Simulation summary

With PBE+U, we obtain for scandium orthotantalate (ScTaO4) (space group P-4m2) a computed VBM–CBM gap of 2.54 eV.
With GGA-PBE, we obtain for calcium iron phosphide (Ca2Fe7P4) (space group Pmn21) a unit-cell edge length a of 3.721 Å, a b-axis lattice constant of 9.373 Å and a cell length c of 10.39 Å.